First-principles data

Task: estimate the vdW-DF2 result for MeNH2 adsorbed on Ru(0001), with a quarter layer of O in hcp hollows (2×2) (coverage 0.99 per nm², intact) (remark: not checked against measurements).
Answer: adsorption energy (negative if bound) -1.30 eV

Q: What does HSE06-D3//r²SCAN+rVV10 give for AlEt3 adsorbed on amorphous Al2O3 with 7.2 F per nm² (coverage 0.90 per nm², intact) (remark: not checked against measurements; partly dissociated, with a bond stretched by over 18%; one small patch, and a learned potential made the glass; counts from the monomer, though the vapour can be largely dimers; the surface is metastable, as it has a lower form; a bond of the surface opens)?
A: The adsorption energy (negative if bound) is -1.75 eV.

Task: estimate the RPA@PBEsol//r²SCAN+rVV10 result for GaMe3 adsorbed on bare cubic TaN(100), distorted (coverage 0.65 per nm², intact) (remark: not checked against measurements; the thin slab distorts; the surface is metastable, as it has a lower form).
Answer: adsorption energy (negative if bound) -1.38 eV

Task: estimate the optB88-vdW//rev-vdW-DF2 result for Mo(C6H6)2 on Mo(110) with 4.6 preadsorbed H atoms per nm² (1.75 nm² cell) (remark: the same calculation in rev-vdW-DF2 missed its lab check on clean surfaces).
Answer: adsorption energy (negative if bound) -1.82 eV and change in adsorption energy from the clean surface (positive if weaker) 0.06 eV

Q: What does r²SCAN+rVV10 give for the HF adsorption complex on Si0.5Ge0.5(100)-(2x1) at an hydrogen coverage of one atom per dimer atom (coverage 0.82 per nm², intact) (remark: not checked against measurements; one random arrangement of the alloy)?
A: The adsorption energy (negative if bound) is -0.24 eV.

Q: What does RPA+rSE@PBEsol//r²SCAN+rVV10 give for MeNH2 adsorbed on β-Si3N4(0001) with 6.0 NH2 and 6.0 NH per nm² (coverage 0.67 per nm², intact) (remark: not checked against measurements)?
A: The adsorption energy (negative if bound) is -0.31 eV.

Task: estimate the r²SCAN+rVV10 result for Et2O adsorbed on α-cristobalite SiO2(101) with 4.9 single silanols per nm² (coverage 0.61 per nm², intact) (remark: this method missed its lab check).
Answer: adsorption energy (negative if bound) -0.79 eV

Task: estimate the RPBE-D3//r²SCAN+rVV10 result for SiMe3(OMe) adsorbed on hydroxylated monoclinic HfO2(-111), with 2.3 terminal OH and 2.3 bridging OH per nm² (coverage 0.76 per nm², intact) (remark: not checked against measurements; at best metastable, as a reacted form is lower in r2SCAN+rVV10).
Answer: adsorption energy (negative if bound) -1.07 eV

Q: What does ωB97M-V//r²SCAN+rVV10 give for acetylacetone (enol) adsorbed on Si(111), with one CH3 on each top Si atom (coverage 0.87 per nm², intact) (remark: not checked against measurements)?
A: The adsorption energy (negative if bound) is -0.47 eV.

Task: estimate the optB88-vdW//rev-vdW-DF2 result for WBr4 on W(110) (remark: the same calculation in rev-vdW-DF2 missed its lab check; some starts fell apart, so it may be short-lived).
Answer: adsorption energy (negative if bound) -5.68 eV and formation energy (against W(s), HBr(g) and H2(g)) -6.13 eV

Q: What does rev-vdW-DF2 give for Hf(NEtMe)4 adsorbed on bare Cu(111) (coverage 0.67 per nm², intact) (remark: the same calculation in r2SCAN+rVV10 missed its lab check)?
A: The adsorption energy (negative if bound) is -1.39 eV.

Q: What does rev-vdW-DF2 give for MoO2Cl2 adsorbed on Ir(111), with a quarter layer of O in fcc hollows (2×2) (coverage 0.98 per nm², intact) (remark: not checked against measurements; a bond of the surface opens)?
A: The adsorption energy (negative if bound) is -2.28 eV.

Task: estimate the RPBE//rev-vdW-DF2 result for a SiH4 surface species on NiSi(010) with Ni and Si in the outermost layer (axis lengths b < a < c) (remark: the same calculation in rev-vdW-DF2 missed its lab check; some starts fell apart, so it may be short-lived).
Answer: adsorption energy (negative if bound) -0.23 eV

Task: estimate the rev-vdW-DF2 result for Ta(NtBu)(NEt2)3 adsorbed on TiN(111), with a full layer of NH in the places of the next N (coverage 0.68 per nm², intact) (remark: not checked against measurements; an idealized termination).
Answer: adsorption energy (negative if bound) -0.97 eV

Q: What does RPBE//rev-vdW-DF2 give for H2 on Rh(111) with 7.0 preadsorbed Cl atoms per nm² (1.01 nm² cell) (remark: the same calculation in rev-vdW-DF2 missed its lab check on clean surfaces)?
A: The adsorption energy (negative if bound) is 0.04 eV.